Simulation summary

- Mo(C₆H₆)₂ on C₆H₆-precovered Mo(110) (1.7 C₆H₆/nm²), A = 1.75 nm²: rev-vdW-DF2 shortest interfacial C–Mo bond, adsorbate C to surface Mo 2.26 angstrom, max. Mo-C bond length (adsorbate) 2.53 angstrom, longest C-C bond length in the adsorbate 1.49 angstrom